Task: estimate the r2SCAN result for Sr2Ag2ZrS5 in C2/m.
Answer: computed band gap 0.6 eV

Q: What does EV93 give for a neutral P self-interstitial in RaIn2P2 in P63/mmc (supercell of 30 atoms)?
A: The total spin moment m_s of the cell is 1 μB and the largest local spin magnetic moment μ_spin is 0.215 μB.